With r²SCAN+U, we obtain for CrF2 in Pbcn a shear modulus of elasticity of 20 GPa and a modulus of elasticity in tension of 54 GPa. Calculations on Hg3As2S6 in P-3, trigonal with r²SCAN+rVV10 yield a shear modulus of elasticity of 9 GPa and a modulus of elasticity in tension of 22 GPa. With r²SCAN+U, we obtain for TlCuO in R-3c, rhombohedral a shear modulus of elasticity of 7 GPa and a modulus of elasticity in tension of 19 GPa. Calculations on Hf4WMoTe4 in Cmmm with r²SCAN+rVV10 yield a shear modulus of elasticity of 36 GPa and a modulus of elasticity in tension of 90 GPa. Calculations on Ti3AlN in Pm-3m, cubic with r²SCAN yield a shear modulus of elasticity of 28 GPa and a modulus of elasticity in tension of 81 GPa. With r²SCAN, we obtain for CuNbW2Te6 in Cmc21, orthorhombic a shear modulus of elasticity of 35 GPa and a modulus of elasticity in tension of 87 GPa. Calculations on ReSi2 in I4/mmm with PBEsol yield a shear modulus of elasticity of 131 GPa and a modulus of elasticity in tension of 333 GPa. With r²SCAN, we obtain for Nb8V2Tc4O7 in P4/mmm, tetragonal a shear modulus of elasticity of 141 GPa and a modulus of elasticity in tension of 358 GPa. Calculations on IrAsSe in Pca21, orthorhombic (NSP calculation) with r²SCAN+rVV10 yield a shear modulus of elasticity of 112 GPa and a modulus of elasticity in tension of 276 GPa. Calculations on Mg6Pd3Sn in P4/mmm with r²SCAN yield a shear modulus of elasticity of 19 GPa and a modulus of elasticity in tension of 51 GPa. Calculations on RbTlAl2O4 in R3 with r²SCAN yield a shear modulus of elasticity of 46 GPa and a modulus of elasticity in tension of 117 GPa. Calculations on Ra4Pb3Sn in Pmm2, orthorhombic with r²SCAN yield a shear modulus of elasticity of 14 GPa and a modulus of elasticity in tension of 35 GPa. With r²SCAN, we obtain for ScNb4C4H in I4/m, tetragonal a shear modulus of elasticity of 150 GPa and a modulus of elasticity in tension of 367 GPa. Calculations on La2Ac4O6Te3 in Fmmm, orthorhombic with r²SCAN+rVV10 yield a shear modulus of elasticity of 36 GPa and a modulus of elasticity in tension of 93 GPa. Calculations on RaPbF6 in P21/c with r²SCAN yield a shear modulus of elasticity of 17 GPa and a modulus of elasticity in tension of 46 GPa. Calculations on Sn2TeSe in R3m with r²SCAN+rVV10 yield a shear modulus of elasticity of 21 GPa and a modulus of elasticity in tension of 53 GPa.